First-principles data

We ran rev-vdW-DF2 on MeCHO adsorbed on Ru(0001), with a quarter layer of O in hcp hollows (2×2) (not dissociated, surface concentration 0.99E14 cm-2) and found that its length of the shortest adsorbate-to-surface O-Ru bond is 2.12 Å.